Computed values

K$_{2}$V(CO$_{3}$)(PO$_{4}$) in P2$_{1}$/m by r2SCAN+U => V quadrupolar coupling constant C$_{Q}$ (absolute value) 9.17 MHz, highest pure quadrupole resonance frequency of vanadium 1.93 MHz, EFG V$_{zz}$ (C) 2.73 ×10²¹ V/m², asymmetry parameter η of the C EFG tensor 0.48, EFG V$_{zz}$ (P) -2.61 ×10²¹ V/m², asymmetry parameter η of the P EFG tensor 0.26
Cs$_{2}$RbAgCl$_{4}$ in Cmcm by r2SCAN+rVV10 => Rb quadrupolar coupling constant C$_{Q}$ (absolute value) 6.95 MHz, highest pure quadrupole resonance frequency of rubidium 3.53 MHz, EFG V$_{zz}$ (Ag) -1.27 ×10²¹ V/m², asymmetry parameter η of the Ag EFG tensor 0.43
NaTl$_{3}$Th$_{2}$Te$_{6}$ in C2/m by r2SCAN+rVV10 => Th quadrupolar coupling constant C$_{Q}$ (absolute value) 111 MHz, highest pure quadrupole resonance frequency of thorium 32.6 MHz
CsVBr$_{3}$ in P6$_{3}$/mmc by r2SCAN+U+rVV10 => V quadrupolar coupling constant C$_{Q}$ (absolute value) 0.330 MHz, highest pure quadrupole resonance frequency of vanadium 0.071 MHz, EFG V$_{zz}$ (Br) -13.0 ×10²¹ V/m², asymmetry parameter η of the Br EFG tensor 0.57, Br quadrupolar coupling constant C$_{Q}$ (absolute value) 97.4 MHz, highest pure quadrupole resonance frequency of bromine 51.2 MHz
BaTiTeO6 in P312 by r2SCAN meta-GGA => O quadrupolar coupling constant C$_{Q}$ (absolute value) 5.61 MHz, highest pure quadrupole resonance frequency of oxygen 1.68 MHz
Cs$_{2}$Li$_{2}$CeO$_{4}$ in C2/m by r2SCAN meta-GGA => Li quadrupolar coupling constant C$_{Q}$ (absolute value) 0.188 MHz, highest pure quadrupole resonance frequency of lithium 0.095 MHz, EFG V$_{zz}$ (Ce) 26.1 ×10²¹ V/m², asymmetry parameter η of the Ce EFG tensor 0.03
ScHfZn$_{6}$ in Amm2 by r2SCAN meta-GGA => Hf quadrupolar coupling constant C$_{Q}$ (absolute value) 1023 MHz, highest pure quadrupole resonance frequency of hafnium 218 MHz
ScZrCSe in P$\bar{6}$m2 by r2SCAN meta-GGA => Zr quadrupolar coupling constant C$_{Q}$ (absolute value) 9.35 MHz, highest pure quadrupole resonance frequency of zirconium 2.80 MHz, EFG V$_{zz}$ (C) 0.41 ×10²¹ V/m², asymmetry parameter η of the C EFG tensor 0.00